With r²SCAN, we obtain for HLaRuSn (space group Pnma) a volumetric mass density of 8.13 g/cm³, a ΔE vs. competing phases of 71 meV/atom, a cohesive energy per atom of 4.51 eV per atom and a density of states at the Fermi level of 0.56 per eV per atom.
With r2SCAN+rVV10, we obtain for AsBiLi2Sr4Te2 (space group Pmmn) a volumetric mass density of 4.91 g/cm³, a ΔE vs. competing phases of 22 meV/atom and a cohesive energy per atom of 3.63 eV per atom.
Calculations on FeIr2Mg2 (space group P4/nmm) with r²SCAN yield a volumetric mass density of 10.91 g/cm³, a ΔE vs. competing phases of 58 meV/atom, a cohesive energy per atom of 4.74 eV per atom and a density of states at the Fermi level of 0.43 per eV per atom.
With r²SCAN, we obtain for Au2CrAl (space group I4/mmm) a volumetric mass density of 12.12 g/cm³, a cohesive energy per atom of 3.73 eV per atom and a density of states at the Fermi level of 0.274 per eV per atom.
With r²SCAN, we obtain for N6Sr2W2Y (space group I4/mmm) a volumetric mass density of 7.66 g/cm³, a cohesive energy per atom of 5.98 eV per atom and a density of states at the Fermi level of 0.099 per eV per atom.
Calculations on NaAlSnP2 (space group P3m1) with r2SCAN+rVV10 yield a volumetric mass density of 3.23 g/cm³, a ΔE vs. competing phases of 36 meV/atom and a cohesive energy per atom of 3.58 eV per atom.
Calculations on La3N6Ta2 (space group I4/mmm) with r²SCAN yield a volumetric mass density of 8.57 g/cm³, a ΔE vs. competing phases of -148 meV/atom, a cohesive energy per atom of 6.76 eV per atom and a density of states at the Fermi level of 0.16 per eV per atom.
With r2SCAN+rVV10, we obtain for Bi16Cu4Li6Mg5Ni14 (space group R-3m) a volumetric mass density of 8.76 g/cm³, a cohesive energy per atom of 3.33 eV per atom and a density of states at the Fermi level of 0.381 per eV per atom.
With r²SCAN, we obtain for ordered Mg0.5Cd0.5S (space group P-4m2) a volumetric mass density of 3.49 g/cm³, a ΔE vs. competing phases of 16 meV/atom and a cohesive energy per atom of 3.39 eV per atom.
With r²SCAN, we obtain for B12Se2Y3 (space group I4/mmm) a volumetric mass density of 4.10 g/cm³, a cohesive energy per atom of 6.03 eV per atom and a density of states at the Fermi level of 0.15 per eV per atom.
Experimentally, As2O3 (amorphous) has a density of 3738 kg/m³ (298 K). Experimentally, As2O3 (phase not stated) has a cohesive energy of 4.16 eV per atom (heats of formation). With r²SCAN, we obtain for As2O3 (space group Pccn) a volumetric mass density of 4.05 g/cm³, a ΔE vs. competing phases of 56 meV/atom and a cohesive energy per atom of 4.06 eV per atom.
Calculations on Cu3Ni (space group Cmmm) with r²SCAN yield a volumetric mass density of 9.24 g/cm³, a ΔE vs. competing phases of 61 meV/atom, a cohesive energy per atom of 4.02 eV per atom and a density of states at the Fermi level of 0.45 per eV per atom.
With r²SCAN, we obtain for CsZr4Ga2Sb2 (space group Cmmm) a volumetric mass density of 6.48 g/cm³, a ΔE vs. competing phases of -1 meV/atom, a cohesive energy per atom of 4.58 eV per atom and a density of states at the Fermi level of 0.35 per eV per atom.
In experiments on CaBiO(CO3)F (kettnerite, P4/nmm), the density is 5.8 g/cm³ (specific gravity). Calculations on CaBiO(CO3)F (space group Pcca) with r²SCAN yield a volumetric mass density of 5.86 g/cm³, a ΔE vs. competing phases of -10 meV/atom and a cohesive energy per atom of 5.29 eV per atom.
Calculations on PdSnTe3 (space group R-3m) with r2SCAN+rVV10 yield a volumetric mass density of 7.32 g/cm³ and a ΔE vs. competing phases of 11 meV/atom.
Calculations on Ca3Hf4O12Sr (space group Pm) with r²SCAN yield a volumetric mass density of 7.14 g/cm³, a ΔE vs. competing phases of 8 meV/atom and a cohesive energy per atom of 7.02 eV per atom.
With r2SCAN+rVV10, we obtain for NaSSeTa (space group P6_3mc) a volumetric mass density of 7.01 g/cm³, a ΔE vs. competing phases of 8 meV/atom and a cohesive energy per atom of 5.05 eV per atom.
Calculations on Mg23Mo8O48Os (space group R3) with HSE yield a volumetric mass density of 4.54 g/cm³.
Calculations on Bi3Ge2O11Pt (space group P222) with r²SCAN yield a volumetric mass density of 9.57 g/cm³, a ΔE vs. competing phases of 27 meV/atom, a cohesive energy per atom of 4.36 eV per atom and a density of states at the Fermi level of 0.13 per eV per atom.
With r²SCAN, we obtain for FHOZn (space group Pnma) a volumetric mass density of 4.51 g/cm³, a ΔE vs. competing phases of 25 meV/atom and a cohesive energy per atom of 3.67 eV per atom.
Calculations on B12FHfN2Sc8 (space group R3m) with r²SCAN yield a volumetric mass density of 4.64 g/cm³, a ΔE vs. competing phases of 29 meV/atom, a cohesive energy per atom of 6.42 eV per atom and a density of states at the Fermi level of 0.25 per eV per atom.
With r²SCAN, we obtain for Hf2HgSnB3 (space group P-3m1) a volumetric mass density of 11.45 g/cm³, a ΔE vs. competing phases of 44 meV/atom, a cohesive energy per atom of 5.71 eV per atom and a density of states at the Fermi level of 0.13 per eV per atom.
Calculations on ordered Sn0.25Ge0.5Si0.25 (space group I-42d) with r²SCAN yield a volumetric mass density of 4.92 g/cm³, a ΔE vs. competing phases of 38 meV/atom and a cohesive energy per atom of 3.88 eV per atom.
With r²SCAN, we obtain for AlNb6Pb (space group Pmma) a volumetric mass density of 8.45 g/cm³, a cohesive energy per atom of 5.61 eV per atom and a density of states at the Fermi level of 1.00 per eV per atom.
With GGA-PBEsol, we obtain for BaHf2In2O12Rb3Sb (space group P3m1) a volumetric mass density of 7.13 g/cm³ and a ΔE vs. competing phases of 49 meV/atom.
With r2SCAN+rVV10, we obtain for GeMgSr2Te (space group P6_3/mmc) a volumetric mass density of 4.29 g/cm³, a ΔE vs. competing phases of 59 meV/atom and a cohesive energy per atom of 3.60 eV per atom.
Calculations on GdLiN4Si2 (space group Pca2_1) with r²SCAN yield a volumetric mass density of 5.16 g/cm³, a ΔE vs. competing phases of 33 meV/atom and a cohesive energy per atom of 5.66 eV per atom.
With r²SCAN, we obtain for CdSSeZn (space group Pmn2_1) a volumetric mass density of 5.00 g/cm³, a ΔE vs. competing phases of 37 meV/atom and a cohesive energy per atom of 2.84 eV per atom.
With GGA-PBEsol, we obtain for BaMg27B48 (space group P-62m) a volumetric mass density of 2.59 g/cm³, a ΔE vs. competing phases of 40 meV/atom and a density of states at the Fermi level of 0.28 per eV per atom.
With r²SCAN, we obtain for AsPd6Si (space group Pmc2_1) a volumetric mass density of 10.19 g/cm³, a ΔE vs. competing phases of 10 meV/atom, a cohesive energy per atom of 4.49 eV per atom and a density of states at the Fermi level of 0.39 per eV per atom.
Calculations on BaSr4O5 (space group R-3m) with r2SCAN+rVV10 yield a volumetric mass density of 5.37 g/cm³, a ΔE vs. competing phases of 28 meV/atom and a cohesive energy per atom of 5.40 eV per atom.
With r²SCAN, we obtain for ordered Mg0.2Zn0.8Se (space group Pmn2_1) a volumetric mass density of 5.03 g/cm³, a ΔE vs. competing phases of 24 meV/atom and a cohesive energy per atom of 2.97 eV per atom.